Calculations on a Pt atom occupying an Al lattice site (PtAl) in wurtzite AlN (space group P6$_3$mc) (charge +2, spin 1/2, about Cs symmetry, nucleus: Al with 4 N at 1.86 to 1.90 Å, 3.23 Å from the atom with the most spin, mean of 2 alike) with DD-PBE0 on HSE06 geometries (remark: the isotropic part lacks core polarization) yield an isotropic ²⁷Al hyperfine coupling a of 3.04 MHz and an axial ²⁷Al hyperfine coupling b (A∥ = a + 2b) of 1.84 MHz.
With r²SCAN on HSE06 geometries, we obtain for Ga on Al's site next to a vacancy of O in theta-Al2O3 (space group C2/m) (charge +1, spin 1/2, on the Al site with 4 O at a mean 1.77 Å and the O site with 3 Al at a mean 1.83 Å, about Cs symmetry, nucleus: Al with 5 O at 1.83 to 1.96 Å, 3.36 Å from the atom with the most spin, mean of 2 alike) (remark: this charge is never the stable one; the isotropic part lacks core polarization) an isotropic ²⁷Al hyperfine coupling a of 16.5 MHz and an axial ²⁷Al hyperfine coupling b (A∥ = a + 2b) of 3.35 MHz.